Crystal; System; Method; Remark; Result
scission of the Si-N bond of Si(NHSiH₃)₂(OH)-NHSiH₃ (a Si3N4 model cluster) by OH⁻ in aqueous solution; 3 added explicit waters, c(etchant) = 1 mol/L, along the associative path; r²SCAN-D4/SMD//B3LYP-D4; "this method missed its lab check; ωB97M-V's Si-N barriers are far below those from measured etch rates"; "Gibbs energy barrier at 25 °C (largest rise from the reactants or any minimum reached first) 56.0 kJ/mol; log10 of the Eyring rate per bond in s⁻¹ (25 °C, 1 mol/L of etchant) 3.0"
the aqueous cleavage of the Si-O bond of Si(OH)3-OSi(OH)3 (a cluster model of SiO2) by OH⁻ with N(CH3)4⁺; 3 further explicit waters, etchant at 1 mol/L, its parts already together, associative path; ωB97M-V/SMD//B3LYP-D4; this method missed its lab check; "Gibbs energy barrier at 25 °C (largest rise from the reactants or any minimum reached first) 58.3 kJ/mol; log10 of the Eyring rate per bond in s⁻¹ (25 °C, 1 mol/L of preassociated etchant) 2.6"
the aqueous cleavage of the Si-C bond of Si(OH)3-CH2SiH3 (a cluster model of SiC or SiCO) by water (helped by ethylenediamine); 3 further explicit waters, etchant at 1 mol/L, associative path; ωB97M-V/C-PCM//B3LYP-D4; this method missed its lab check; "Gibbs energy barrier at 25 °C (largest rise from the reactants or any minimum reached first) 114.8 kJ/mol; log10 of the Eyring rate per bond in s⁻¹ (25 °C, 1 mol/L of etchant) -7.3"
aqueous SiH(OH)₂-GeH₃ + HF₂⁻ reaction (Si–Ge cleavage, SiGe cluster model); 3 added explicit waters, c(etchant) = 1 mol/L, along the associative path; r²SCAN-D4/SMD//B3LYP-D4; "this method missed its lab check; ωB97M-V's barriers for Ge and SiGe are far above those from measured etch rates"; "Gibbs energy barrier at 25 °C (largest rise from the reactants or any minimum reached first) 41.3 kJ/mol; log10 of the Eyring rate per bond in s⁻¹ (25 °C, 1 mol/L of etchant) 5.6"
the aqueous cleavage of the Si-O bond of Si(OSiH3)2(OH)-OSiH3 (a cluster model of SiO2) by water (helped by acetic acid); 3 further explicit waters, etchant at 1 mol/L, an alternative to the lowest path found, associative path; PBE0-D3(BJ)/SMD//B3LYP-D4; this method missed its lab check; Gibbs energy barrier at 25 °C (largest rise from the reactants or any minimum reached first) 84.1 kJ/mol
aqueous Si(GeH₃)₂F-GeH₃ + HF₂⁻ reaction (Si–Ge cleavage, SiGe cluster model); 3 added explicit waters, c(etchant) = 1 mol/L, along the associative path; LC-ωPBE-D3(BJ)/SMD//B3LYP-D4; "this method missed its lab check; rough, as its top isn't a saddle; ωB97M-V's barriers for Ge and SiGe are far above those from measured etch rates"; "Gibbs energy barrier at 25 °C (largest rise from the reactants or any minimum reached first) 87.1 kJ/mol; log10 of the Eyring rate per bond in s⁻¹ (25 °C, 1 mol/L of etchant) -2.5"
attack of OH⁻ in water that cleaves the Si–N bond at the SiH-NH corner of a Si₄(NH)₆ cage (a model of silicon nitride with the other corners H-capped); 3 added explicit waters, c(etchant) = 1 mol/L, along the associative path; PBE0-D3(BJ)/SMD//B3LYP-D4; "this method missed its lab check; ωB97M-V's Si-N barriers are far below those from measured etch rates"; "Gibbs energy barrier at 25 °C (largest rise from the reactants or any minimum reached first) 46.8 kJ/mol; log10 of the Eyring rate per bond in s⁻¹ (25 °C, 1 mol/L of etchant) 4.6"
aqueous cleavage of the Ge-O bond of Ge(OH)3-OSiH3 (a cluster model of SiGe's oxide) by two HF; 3 further explicit waters, etchant at 1 mol/L, its parts already together, a second alternative to the lowest path found, associative path; LC-ωPBE-D3(BJ)/SMD//B3LYP-D4; this method missed its lab check; Gibbs energy barrier at 25 °C (largest rise from the reactants or any minimum reached first) 48.6 kJ/mol